Calculations on Ga2Te3 in I41md (-1.5% biaxial strain in the (001) plane) with r2SCAN meta-GGA yield an a-axis lattice constant of 7.631 Å, a unit cell dimension c of 11.99 Å, a mass per unit volume of 4.968 g/cm³, a mean NN distance of 2.595 Å, a smallest first-neighbour distance of tellurium of 2.571 Å and a maximum first-shell Te–neighbour separation r_max of 2.669 Å. Experiment gives unstrained Ga2Te3 (zinc blende, F-43m) a density of 5.57 g/cm³.
With r2SCAN meta-GGA, we obtain for SnGe5 in Imm2 (+4.5% biaxial strain in the (010) plane) an a-axis lattice constant of 4.302 Å, a b lattice parameter of 12.15 Å, a unit cell dimension c of 6.097 Å, a mass per unit volume of 5.022 g/cm³, a mean NN distance of 2.527 Å and a smallest first-neighbour distance of germanium of 2.492 Å.
With r2SCAN meta-GGA, we obtain for HgBe4S5 in I-4m2, tetragonal (uniaxially strained by -2% along [110]) an a-axis lattice constant of 3.509 Å, a unit cell dimension c of 26.35 Å, a mass per unit volume of 4.065 g/cm³, a mean NN distance of 2.156 Å, a smallest first-neighbour distance of beryllium of 2.102 Å and a maximum first-shell Be–neighbour separation r_max of 2.130 Å.
With r2SCAN+D3(BJ), we obtain for titanium trisulfide in Cmcm, orthorhombic ((010) biaxial strain, ε = -0.75%) an a-axis lattice constant of 4.937 Å, a b lattice parameter of 17.73 Å, a unit cell dimension c of 3.374 Å, a mass per unit volume of 3.240 g/cm³, a mean NN distance of 2.241 Å and a smallest first-neighbour distance of sulfur of 2.034 Å. In the lab, unstrained TiS3 (P21/m) shows a density of 3.22 g/cm³ (pycnometry).
Calculations on Cu2In in Cmcm, orthorhombic with r2SCAN meta-GGA yield an a-axis lattice constant of 8.805 Å, a b lattice parameter of 4.741 Å, a unit cell dimension c of 4.304 Å, a mass per unit volume of 8.942 g/cm³, a mean NN distance of 2.581 Å and a smallest first-neighbour distance of indium of 2.697 Å.
With r2SCAN meta-GGA, we obtain for Ti4TaCo3 in P4/mmm, tetragonal (uniaxially strained by +0.8% along [110]) an a-axis lattice constant of 3.003 Å, a unit cell dimension c of 12.46 Å, a mass per unit volume of 8.118 g/cm³, a mean NN distance of 2.587 Å, a smallest first-neighbour distance of titanium of 2.530 Å and a maximum first-shell Ti–neighbour separation r_max of 3.003 Å.
Calculations on BaIrGeO6 in P312 with r2SCAN meta-GGA (remark: not the ground state) yield an a-axis lattice constant of 5.111 Å, a unit cell dimension c of 5.805 Å, a mass per unit volume of 6.300 g/cm³ and a mean NN distance of 1.993 Å.
With HSE06 hybrid DFT, we obtain for ordered Cs0.5K0.5Se0.5S0.5 in P3m1, trigonal an a-axis lattice constant of 5.285 Å, a unit cell dimension c of 6.389 Å, a mass per unit volume of 3.042 g/cm³ and a mean NN distance of 2.850 Å.